formula, symmetry, case, theory, remark, result
L12 MnPt₃, Pm3̄m, "Co on the Mn site (Co_Mn), dopant: Co, 25%", DFT-r2SCAN, -, average DOS within approximately ±0.4 eV of the Fermi level 0.752 states/eV per atom; spin polarization around the Fermi energy 0.40 %; M_tot per cell 16.71 μ_B; maximum atom-resolved spin moment 4.036 μ_B
YPt2Ge, Pnma, "In substituting for Ge, 1 in 8", DFT-HSE06, -, average DOS within approximately ±0.4 eV of the Fermi level 0.267 states/eV per atom
HfSn₃Ti₃Zr₂, Amm2, -, DFT (LDA), -, average DOS within approximately ±0.4 eV of the Fermi level 0.800 states/eV per atom
In₃Ir₂Sc₃, P6̄2m, "neutral antisite Sc on the Ir sublattice (Sc_Ir), simulation box of 24 atoms", DFT-HSE06, -, average DOS within approximately ±0.4 eV of the Fermi level 0.454 states/eV per atom
Cu₄RhTa, F4̄3m, -, HSEsol, -, average DOS within approximately ±0.4 eV of the Fermi level 0.210 states/eV per atom
YbNi5, P6/mmm, "Pt substituting for Ni (8-fold site), 1 in 30", DFT-PBEsol, doubtful, average DOS within approximately ±0.4 eV of the Fermi level 2.817 states/eV per atom; M_tot per cell 13.36 μ_B
GaPtSr, P6̄m2, "Hg on the Ga site (Hg_Ga), sublattice concentration 1/8", DFT-HSE06, -, average DOS within approximately ±0.4 eV of the Fermi level 0.448 states/eV per atom
Ca₂In₇Rh₂Sn, Cm, large pair separation, DFT-PBEsol, -, average DOS within approximately ±0.4 eV of the Fermi level 0.287 states/eV per atom
Ni7Au2, P-31m, "Cu substituting for Ni (next to 6 Au and 6 Ni), 1 in 21", DFT-PBEsol, -, average DOS within approximately ±0.4 eV of the Fermi level 1.415 states/eV per atom; spin polarization around the Fermi energy -61.74 %; M_tot per cell 11.4 μ_B; maximum atom-resolved spin moment 0.637 μ_B
N₈Ti₅Zr₃, R3̄m, "O on the N site (O_N) (site 1 of 4), dopant: O, 4.17%", DFT (LDA), -, average DOS within approximately ±0.4 eV of the Fermi level 0.391 states/eV per atom
Pt₄Sc₅Zn, P4/mmm, "Au on the Pt site (Au_Pt) (next to 5 Pt, 8 Sc and 1 Zn), sublattice concentration 1/16", DFT-r2SCAN, -, average DOS within approximately ±0.4 eV of the Fermi level 0.577 states/eV per atom
Ir₂Mg₃Si₂Zn, P3m1, "Mn on the Mg site (Mn_Mg) (next to 4 Ir, 4 Mg and 3 Si), sublattice concentration 1/12", mBEEF, -, average DOS within approximately ±0.4 eV of the Fermi level 0.263 states/eV per atom; spin polarization around the Fermi energy 6.72 %; M_tot per cell 4.396 μ_B; maximum atom-resolved spin moment 4.135 μ_B
Al₈CaSr₃, R3m, "K on the Sr site (K_Sr) (next to 12 Al, 3 Ca and 1 Sr), sublattice concentration 1/12", vdW-DF-cx, -, average DOS within approximately ±0.4 eV of the Fermi level 0.540 states/eV per atom
CaPd₄Sb₃Sr₂, P4̄m2, -, OFR2, -, average DOS within approximately ±0.4 eV of the Fermi level 0.453 states/eV per atom
Mo₇W, R3̄m, "Nb on the Mo site (Nb_Mo) (site 1 of 3), sublattice concentration 1/28", AM05, -, average DOS within approximately ±0.4 eV of the Fermi level 0.631 states/eV per atom
CHf₅N₄, I4/mmm, "neutral Hf vacancy (V_Hf) (next to 4 C and 2 N), simulation box of 50 atoms", BEEF-vdW, -, average DOS within approximately ±0.4 eV of the Fermi level 0.247 states/eV per atom
In₃Ni₂, P3̄m1, "W on the Ni site (W_Ni), sublattice concentration 1/12", AM05, -, average DOS within approximately ±0.4 eV of the Fermi level 0.445 states/eV per atom
B₂NbZr, Amm2, "neutral Zr vacancy (V_Zr), simulation box of 28 atoms", DFT-PBEsol, -, average DOS within approximately ±0.4 eV of the Fermi level 0.475 states/eV per atom
Zn₃Zr₂, P4/mbm, "neutral antisite Zn on the Zr sublattice (Zn_Zr), simulation box of 30 atoms", r2SCAN+SOC, -, average DOS within approximately ±0.4 eV of the Fermi level 0.537 states/eV per atom
MoNiPdPt, P4mm, -, DFT-HSE06, -, average DOS within approximately ±0.4 eV of the Fermi level 0.519 states/eV per atom
Ga₂Ni₂Sr, Cmme, "Co on the Ni site (Co_Ni) (5-fold site), sublattice concentration 1/12", DFT-r2SCAN, -, average DOS within approximately ±0.4 eV of the Fermi level 0.606 states/eV per atom
AlMnSi, P4/nmm, -, optPBE-vdW, -, average DOS within approximately ±0.4 eV of the Fermi level 0.528 states/eV per atom; spin polarization around the Fermi energy -43.41 %; maximum atom-resolved spin moment 1.577 μ_B
Hf₆InN, R3̄, "As on the N site (As_N), sublattice concentration 1/4", DFT (LDA), -, average DOS within approximately ±0.4 eV of the Fermi level 0.893 states/eV per atom
Hf₂S₄TaTe₂, P3m1, "Se on the Te site (Se_Te) (next to 3 Ta), sublattice concentration 1/8", HSE06+D3(BJ), -, average DOS within approximately ±0.4 eV of the Fermi level 0.280 states/eV per atom
Ge₃HfPd₃Sc₂, Amm2, -, DFT-HSE06, -, average DOS within approximately ±0.4 eV of the Fermi level 0.408 states/eV per atom
BCoNi, Fdd2, "Ga on the Co site (Ga_Co), sublattice concentration 1/8", DFT (LDA), -, average DOS within approximately ±0.4 eV of the Fermi level 0.717 states/eV per atom
CaAu7, Fm-3m, "neutral Au vacancy (next to 10 Au and 2 Ca), 32-atom cell", HISS, -, average DOS within approximately ±0.4 eV of the Fermi level 0.273 states/eV per atom
6R-S₂Ta, -, -, DFT-r2SCAN, -, average DOS within approximately ±0.4 eV of the Fermi level 0.508 states/eV per atom
BCa₂Rh₆, Fm3̄m, "neutral Rh vacancy (V_Rh), simulation box of 36 atoms", SCAN+rVV10, -, average DOS within approximately ±0.4 eV of the Fermi level 0.758 states/eV per atom
C₄Hf₈N₃, C2/m, -, r2SCAN+SOC, -, average DOS within approximately ±0.4 eV of the Fermi level 0.229 states/eV per atom
Ta6VRu, I4/mmm, "Ag substituting for Ru, 1 in 4", MS-PBEl, -, average DOS within approximately ±0.4 eV of the Fermi level 0.951 states/eV per atom
Al₃B₂Fe₄, P4/mmm, "Sn on the Al site (Sn_Al) (next to 2 Al, 4 B and 8 Fe), sublattice concentration 1/12", OFR2, -, average DOS within approximately ±0.4 eV of the Fermi level 0.503 states/eV per atom